Computed values

[DFT-r2SCAN] ScSrTe₄Y (P2/m, no. 10): high-frequency dielectric constant ε∞ (r2SCAN) = 7.71
[DFT-r2SCAN] cubic hafnium(IV) nitride: high-frequency dielectric constant ε∞ (r2SCAN) = 10.08
[r²SCAN+rVV10, without spin-orbit coupling, over all directions] F₅Nb₂ (Im3̄m, no. 229) (remark: or more): average electron effective mass = 50.00 m_0
[the study of a defect (r²SCAN+rVV10, against HSE06's band edges)] As₄In₂SnZn (I4̄2m, no. 121), sulfur interstitial defect: defect formation energy E_f (EF at midgap, most favorable chemical potentials) = 2.26 eV, midgap interstitial formation energy E_form relative to the elemental phase = 1.10 eV
[G0W0 with spin-orbit coupling] ordered ZnTe₀.₂Se₀.₈ (R3m, no. 160): computed bandgap = 1.47 eV
[DFT (LDA)] C₄O₃Zr₈ (R3̄m, no. 166): density ρ = 7.10 g cm⁻³, decomposition energy ΔEd (compound minus competing phases) = 12 meV/atom, total density of states (TDOS) at EF = 0.33 per eV per atom
[DFT-PBEsol] AuTa₅(131) slab (Cmmm, no. 65): vacuum work function = 4.67 eV
[DFT-HSE06] wurtzite AlN (P63mc): computed direct band gap = 5.62 eV, density ρ = 3.28 g cm⁻³; vs measured: band gap 6.2 eV (wurtzite, 300 K, direct), density 3.25 g/cm³ (ceramic)
[DFT-r2SCAN] BaMg10Al2 (Fmmm), (001) surface: surface energy γ = 0.83 J m⁻²
[DFT (LDA)] Al₂C₂NbTi₃(011̄1) slab (P3m1, no. 156): surface energy γ = 2.56 J m⁻²
[DFT-HSE06] BeCu₂SiTe₄ (I4̄2m, no. 121): magnetization M = 0.00 μB/atom
[DFT-HSE06] KLiS (P4/nmm): computed direct band gap = 4.29 eV
[DFT-r2SCAN] CaMg₆Zn₂(0001) slab (P3̄1m, no. 162): non-dissociative N₂ adsorption energy with the r2SCAN functional = -0.13 eV
[r²SCAN+rVV10] As₂BaPb₂ (R3̄m, no. 166): cell volume per atom = 31.6 Å3/atom
[r²SCANh] CaO₂V (R3̄m, no. 166): computed bandgap = 3.01 eV
[r²SCAN+rVV10] Cu₂Te₂Y₇ (Imm2, no. 44): K0 = 62 GPa
[DFT-r2SCAN] Mn₃N₈Sr₈ (C2/m, no. 12): maximum local magnetic moment = 3.16 Bohr magnetons, volume magnetization μ0M = 0.03 T, absolute DOS spin polarization at EF = 90 %, energy change from FM to the most stable non-FM ordering = -13 meV per magnetic atom
[r²SCAN+rVV10] strontium hexafluorophosphate (Sr(PF₆)₂) (P4̄m2, no. 115): shear modulus of elasticity = 6 GPa, Young's modulus = 17 GPa
[DFT-HSE06] ordered Cd₀.₅Zn₀.₅S (P4̄m2, no. 115): computed direct band gap = 2.52 eV, density ρ = 4.45 g cm⁻³, decomposition energy ΔEd (compound minus competing phases) = 18 meV/atom
[DFT-r2SCAN] quaternary Heusler MnCoRhSn (F-43m): shear modulus of elasticity = 76 GPa, Young's modulus = 197 GPa
[DFT-HSE06] CuTaO3 (Cmcm): magnetization M = 0.00 μB/atom
[r²SCAN+rVV10] W3TeO12 (P1): E_form = -2.00 eV atom⁻¹
[DFT-r2SCAN] Cu₅LaSn (Pnma, no. 62): magnetization M = 0.00 μB/atom
[DFT-HSE06] K2Mo2O7 (P-1): computed direct band gap = 4.78 eV, bandgap calculated with spin–orbit coupling (SOC) = 4.78 eV
[r²SCAN+rVV10] BaLaAuS3 (Cmcm): E_form = -1.89 eV atom⁻¹
[evGW0 from r²SCAN] selenium tetrafluoride (SeF₄) (P2₁2₁2₁, no. 19): minimum vertical QP gap in eigenvalue-only self-consistent GW with fixed W (evGW0) = 8.83 eV
[DFT-r2SCAN] silver indium sulfide (AgInS₂) (P3m1, no. 156): E_form = -0.55 eV atom⁻¹
[DFT-r2SCAN] PSb₃Zr₅(101̄1) slab (P6₃/mcm, no. 193): vacuum work function = 3.88 eV
[DFT-r2SCAN] cubic calcium titanate (Pm3̄m, no. 221): computed direct band gap = 2.80 eV; vs measured: CaTiO3 (orthorhombic perovskite, Pnma): smallest direct gap 3.5 eV (Gamma-Gamma, approximate)
[DFT-r2SCAN] fct iron platinum: shear modulus of elasticity = 89 GPa, Young's modulus = 234 GPa
[DFT-PBEsol] N₃₂Nb₃₁Sc (Pm3̄m, no. 221): cell volume per atom = 10.5 Å3/atom
[HSEsol] Ag8Mg16GaAl7Te32 (I-42m): bandgap calculated with spin–orbit coupling (SOC) = 2.25 eV, density ρ = 4.62 g cm⁻³, decomposition energy ΔEd (compound minus competing phases) = 6 meV/atom